| compound | space group | method | remark | result |
|---|---|---|---|---|
| Li2MgPbSe3S | #1 | DFT-PBEsol | - | computed minimum direct band gap 1.019 eV |
| In2AsBi | #122 | PET-MAD-S 1.6 (machine-learned potential) | - | cell volume per atom 32.9 Å³/atom |
| RhSn2 | #140 | SevenNet-0 (machine-learned potential) | - | frequency of the highest optical mode at Γ in the computed cell 166.4 cm⁻¹ |
| Cd2SbI | I-42d | DFT (LDA) | - | cell volume per atom 35.8 Å³/atom |
| ZrRuCoSi2 | #119 | hybrid DFT (HSE06) | without LO-TO splitting | top zone-centre optical mode 503 cm⁻¹ |
| KLiMgO2 | #12 | DFT-PBEsol | - | electron effective mass 0.43 m_0 |
| MgTa3B8 | #191 | DFT-PBEsol | - | formation energy from the elements -0.61 eV/atom |
| scheelite ScVO4 | - | DFT-PBEsol | - | formation energy from the elements -2.93 eV/atom |